DFT results

1. Ti3NbAl2C2 (P3m1): r2SCAN E_form -0.76 eV atom⁻¹